Calculated properties

compound  space group  theory  magnetization M [μB per atom]
hexagonal MnCu4In  P6_3mc, hexagonal  r2SCAN meta-GGA  0.71